Crystal  System  Theory  Remark  Energy of the proposed path's top relative to the gas-phase reactant [eV]
dissociation step Ta(CH3)3Cl2(a) → Ta(CH3)2Cl2(a) + CH3(a) on the Si-terminated TaSi2(10-12) slab with extra Si preadsorbed at an areal density of 11.8 nm⁻²  1.53 nm² surface supercell  RPBE//rev-vdW-DF2  the surface itself rearranges; no saddle, as the path falls straight to the products; further bonds break past the saddle  0.71
SiH2I2* → SiH2I* + I*, Ni/Si-terminated NiSi(111), 1.9 acac nm⁻² precoverage  1.54 nm² cell, acac: acetylacetonate  rev-vdW-DF2  this method missed its lab check on clean surfaces' barriers; any barrier to entering the layer is left out; no saddle was found on the path  -0.51
N2O* → NO* + N* on Mo(110) precovered with 4.5 N(CH3)2/nm²  1.12 nm² surface supercell  RPBE//rev-vdW-DF2  the layer rearranges into a higher form than its reference, and a lower one may exist; any barrier to entering the layer is left out; no saddle, as the path falls straight to the products  -0.87
RhCl(PF3)2* → RhCl(PF3)* + PF3* on Rh(211) precovered with 4.5 Si atoms/nm²  1.78 nm² surface supercell  rev-vdW-DF2  this method missed its lab check on clean surfaces' barriers; no saddle, as the path falls straight to the products; further bonds break past the saddle  -4.19